Ni2(dobdc) (C₈H₂Ni₂O₆) was studied in r2SCAN+rVV10, where its splitting between the top valence band and the next same-spin band equals 0.01 eV.
Within r2SCAN+rVV10, C13H13BrCuN2O2 in P-1 is found to have a splitting between the top valence band and the next same-spin band of 0.13 eV.
Within DFT (r2SCAN), Ca₃ZnPu₂N₆ in C2/m, #12 is found to have a splitting between the top valence band and the next same-spin band of 0.03 eV.
Li₂HgAlF₈ in Cmmm, #65 was studied in DFT (r2SCAN), where its splitting between the top valence band and the next same-spin band equals 0.08 eV.
Cs2TaBr5Cl in I4mm was studied in r2SCAN+rVV10, where its splitting between the top valence band and the next same-spin band equals 2.13 eV.
Within r2SCAN+U+rVV10, Li₄VI₆F in Cm, #8 is found to have a splitting between the top valence band and the next same-spin band of 0.02 eV.
Within r2SCAN+U, Ba₂Ni(BO₃)₂ in C2/m, #12 is found to have a splitting between the top valence band and the next same-spin band of 0.02 eV.
Tl₂LaPuS₄ in P2/m, #10 was studied in r2SCAN+rVV10, where its splitting between the top valence band and the next same-spin band equals 0.00 eV.
Ce₃Si₆N₁₁ in P4bm, #100 was studied in DFT (r2SCAN), where its splitting between the top valence band and the next same-spin band equals 0.00 eV and its absolute VBM↑–VBM↓ separation equals 1.97 eV.
Cs₂NbCl₆ in I4/mmm, #139 was studied in r2SCAN+rVV10, where its splitting between the top valence band and the next same-spin band equals 2.39 eV.
Li2SrNpSe4 in P2/m was studied in DFT (r2SCAN), where its splitting between the top valence band and the next same-spin band equals 0.03 eV.
Within DFT (r2SCAN), Ca₂LuRuO₆ in C2/m, #12 is found to have a splitting between the top valence band and the next same-spin band of 0.07 eV.
Within r2SCAN+U, CaLaFeSnO₆ in Pc, #7 is found to have a splitting between the top valence band and the next same-spin band of 0.00 eV.
Within DFT (r2SCAN), Li₃AmO₄ in I4/mmm, #139 is found to have a splitting between the top valence band and the next same-spin band of 0.00 eV.
Within r2SCAN+rVV10, RbGd₂CuSe₄ in Cmcm, #63 is found to have a splitting between the top valence band and the next same-spin band of 0.07 eV.
Sr4CaCr2O6S2 in P-4m2 was studied in DFT (r2SCAN), where its splitting between the top valence band and the next same-spin band equals 0.00 eV.
Within DFT (r2SCAN), KCoTiSe₃ in P2₁/m, #11 is found to have a splitting between the top valence band and the next same-spin band of 0.14 eV.
monoclinic Ni₃(AsO₄)₂ was studied in r2SCAN+U, where its splitting between the top valence band and the next same-spin band equals 0.00 eV.
Within r2SCAN+U, LaCrO3 in Pm-3m is found to have a splitting between the top valence band and the next same-spin band of 0.00 eV.
CaNiP₂O₇ in P1̄, #2 was studied in r2SCAN+U, where its splitting between the top valence band and the next same-spin band equals 0.02 eV.
ZrCuSiAs-type CaFeAsF was studied in DFT (r2SCAN), where its splitting between the top valence band and the next same-spin band equals 0.99 eV.
Within r2SCAN+U, Cd₂FeSbO₆ in R3, #146 is found to have a splitting between the top valence band and the next same-spin band of 0.05 eV.
Cs2LaCeS4 in P2/m was studied in r2SCAN+rVV10, where its splitting between the top valence band and the next same-spin band equals 1.95 eV and its absolute VBM↑–VBM↓ separation equals 2.03 eV.
Pu3NH5 in C2/c was studied in DFT (r2SCAN), where its splitting between the top valence band and the next same-spin band equals 0.00 eV.